DFT results

With GGA-PBEsol, we obtain for Mg4Pt3Cd (P4/mmm) a V/N of 16 Å3/atom. With MACE-MPA-0 (machine-learned potential), we obtain for CuCd2GaS4 (I-42m) (-0.5% uniaxial strain along [001]) a V/N of 23 Å3/atom. Calculations on La2YNi9 (R-3m) with PET-OMat-S (machine-learned potential) yield a V/N of 15 Å3/atom. With GGA-PBEsol, we obtain for Cu2GeTe3 (Fdd2) a V/N of 26 Å3/atom.